DFT results

Formula  Symmetry  Case  Functional  Remark  Result
alpha-quartz GeO2  P3121  interstitial B  r²SCAN  -  Bader charge of the B atom in charge state -1 2.44 e
rhombohedral lanthanum aluminate  R3̄c  B_{Al} center  r²SCAN  this charge state isn't settled  Bader charge of the B atom in charge state +4 2.43 e; Bader charge of the B atom in charge state +2 2.42 e; Bader charge of the B atom in charge state 0 2.41 e
YAG (YAG)  Ia3̄d  Bᵢ center  r²SCAN  this charge state isn't settled  Bader charge of the B atom in charge state -2 -1.08 e; Bader charge of the B atom in charge state -3 -1.57 e